Calculated properties

H segregated to the coincidence interface between Mo(110) and body-centered cubic Ta(110), 1 solute per 0.63 nm², 9:8 surface unit cell match, twist angle 19.5°, Ta strain 1.1% and 1.1% / GGA-PBEsol (remark: not checked against measurements; an idealized interface, with no sites tried inside the Ta; an atom of the conductor has entered the other material) / ΔE_seg for the lowest-energy segregation site, bulk Mo interstitial reference (negative = attractive) -0.66 eV
CsCl-type RhAl(110) under a thin melt-quenched TaN layer, layer of 44 atoms per nm², mean of 2 samples, 100 Å² surface cell / PBEsol + Boltzmann transport (remark: the same calculation in r2SCAN missed its lab check on pure metals; a learned potential made the layer; a wider cell would probably scatter more) / degree of diffuse electron scattering, 1 - p (0 when purely specular) 0.562 / (ρ_film − ρ0)·t/2 for a thick film with two identical surfaces, averaged over current directions 15.57 μΩ cm nm / (ρ − ρ_bulk)·d per surface of a thick film, current parallel to [001] 18.87 μΩ cm nm / (ρ − ρ_bulk)·d per surface of a thick film, current parallel to [1-10] 12.24 μΩ cm nm
Mo (Im-3m), Ru solute substituting for Mo at the edge dislocation with Burgers vector 1/2⟨111⟩, b = 1/2⟨111⟩, ξ ∥ ⟨112⟩, (110) glide plane, defect repeated periodically every 7.7 Å along the line / GGA-PBEsol (remark: the same calculation in r2SCAN missed its lab check in other metals) / defect–dislocation interaction energy, with attraction counted as positive 0.90 eV
Ru-Al compound RuAl (Pm-3m), freestanding [100]-oriented nanowire, 0.95 nm in diameter,, 16 atoms per unit cell, composition Al8Ru8, T = 300 K, transport along the wire axis / r²SCAN (remark: not checked against measurements; magnetic here, unlike the bulk, perhaps spuriously; functionals differ widely on its moments) / conductance in the ballistic limit 11.0 G₀ / ballistic conductance per unit area 1.20 ×10¹⁵ S/m² / (G_bal/A)/(G_bal/A)_bulk 0.949 / conductivity normalised by its bulk value at the same constant τ 0.769 / G↑/(G↑ + G↓) in the ballistic limit (↑ = majority spin) 45 %
tetragonal (P42/nmc) ZrO2 with S on 6.25% of the anion sites, stress-free, Zr32O60S4 cell / HSE (remark: not checked against measurements; the tetragonal cell is distorted, and is tetragonal only on average) / calculated bandgap (counting any defect levels) 4.04 eV
SiH2OC(CH3)(CHC(CH3)(O)) adsorbed on Co/Si-terminated CoSi(100) / r2SCAN+rVV10//rev-vdW-DF2 (remark: the same calculation in rev-vdW-DF2 missed its lab check; the slab's lower magnetic state isn't used) / ΔEf [CH4(g)/H2O(g)/SiH4(g)/H2(g) reference] 2.32 eV
CF2 on the 2×1 reconstructed Si(100) surface terminated by one Cl per dimer atom, not dissociated, surface concentration 0.85E14 cm-2 / CCSD(T)-corrected RPA+rSE//r2SCAN+rVV10 (remark: not checked against measurements; at best metastable, as a reacted form is lower in r2SCAN+rVV10) / electronic adsorption energy ΔE_ads, exothermic negative -0.12 eV
amorphous In-Ga oxide (In:Ga = 1:1), metal with a share of the trapped electrons at an O vacancy holding one H (charge -1; with two electrons trapped on metals) / HSE06 on r2SCAN geometries (remark: such values missed their lab check; a learned potential made the glass; some sites may ionize in a larger cell; most sites are probably less stable than at charge +1) / mean absolute ⁷¹Ga quadrupolar coupling constant C_Q over 4 sites where that atom is Ga 28.2 MHz / absolute ⁷¹Ga C_Q (lowest of 4 sites where that metal is Ga) 12.7 MHz / maximum magnitude of C_Q(⁷¹Ga) over 4 such Ga sites 54.1 MHz / SD (1σ) of absolute ⁷¹Ga C_Q values (4 Ga sites) 18.4 MHz
half-Heusler MgAuSn / r²SCAN (remark: not checked against measurements) / Mg s contribution to the projected density of states at the Fermi level 2 % / Mg-p fraction of the projected DOS at the Fermi energy 5 % / Au s contribution to the projected density of states at the Fermi level 3 % / Au-p fraction of the projected DOS at the Fermi energy 11 % / Au d-state weight in the summed PDOS at EF 8 % / Sn s contribution to the projected density of states at the Fermi level 4 %
hydroxylated (-111) surface of monoclinic HfO2 with 2.3 terminal and 2.3 bridging OH groups per nm², Hf atom (in Cl2Hf; bonded to 2 Cl, and to 2 O of the surface) of the adsorbed product of the step O-H* + O-HfCl3* → (O)2HfCl2* + HCl (earlier: HfCl4 binds at O-H and loses Cl as HCl), surface coverage 0.76 nm⁻² / r2SCAN ΔSCF on r2SCAN+rVV10 geometries (remark: not checked against measurements; the product may have lower forms; less sure for a transition metal in a compound) / Hf 4f7/2 BE shift from Hf with 4 bonded Cl neighbors in HfCl4 vapor -2.53 eV / initial-state contribution to the Hf 4f7/2 core-level shift relative to Hf bonded to 4 Cl in gas-phase HfCl4 -1.54 eV / Hf 4f7/2 BE shift due to final-state effects, referenced to Hf with 4 bonded Cl neighbors in HfCl4 vapor -0.99 eV
beta-Si3N4 (P6_3/m), Ir interstitial defect, total spin moment of 1 μB in the -2 charge state and 0 μB in the -3 charge state, with a metastable structure in the -3 charge state / DD-r2SCAN (remark: one charge is never the lowest (negative U); such barriers missed their lab check, and real ones can be far lower) / ΔEb for electron capture, q = -2 (classical, from potential energy curves along the configuration coordinate) 0.34 eV / activation barrier for capture of an electron at charge -2, Marcus model 0.44 eV
amorphous AlN, one Ne atom, at one cell's bottleneck, in a ring of 4 Al and 4 N atoms, centred 1.24 Å from the nearest atom of the undisturbed glass, closest contact Ne to Al 1.94 Å / r2SCAN on r2SCAN+rVV10 geometries (remark: not checked against measurements; a learned potential made the glass; bonds of the glass change) / permeation barrier (highest point on the lowest-barrier path through the glass, relative to the free gas) 4.19 eV / diffusion activation energy ED (maximum along the most favourable pathway through the glass, measured from the most stable site) 3.66 eV